Simulation summary

An O atom (neighbours Zn at 1.90 Å (which has 3 O), Zn at 1.96 Å (4 O), In at 2.15 Å (6 O), In at 2.35 Å (6 O)) in non-crystalline InGaZnO$_{4}$ (no defects, quench #8, broadening = 1 eV, energy calibrated to expt. ZnO peak) was studied in r2SCAN with a full core hole (remark: not checked against measurements; a learned potential made the glass), where its O K-edge σ$_{abs}$ at peak 1 of 4 equals 1.12 Mb, its absolute height of the 2nd of 4 peaks in the oxygen K-edge absorption spectrum equals 0.75 Mb, its O K-edge absorption cross section at the 3rd of 4 peaks equals 0.50 Mb and its O K-edge XAS peak cross-section (peak 4 of 4) equals 0.39 Mb.